{"compound": "Ni2CuAl3", "space_group": "P2_1/m", "system": "neutral O interstitial (O_i), 24-atom host supercell, chemical potentials taken from the elemental phases", "method": "AM05", "remark": "doubtful: it includes the strain energy of another functional's geometry", "defect formation energy [eV]": -0.76}